First-principles data

PET-OMat-S (machine-learned potential) run on Hf₂Zr₄FeSn₂ (No. 38) finished: ΔH_f = -0.38 eV/atom
MS0 run on ordered Mg₀.₂₅Zn₀.₇₅S (No. 156), neutral V_Zn center (site 5 of 6), vs. pure elements, 48 atoms/cell (remark: doubtful: it includes the strain energy of another functional's geometry) finished: formation enthalpy = 4.44 eV